{"formula": "TlPrCdSe3", "sg": "Cmcm", "xc": "HISS", "highest spin moment of any atom [μ_B]": 1.992}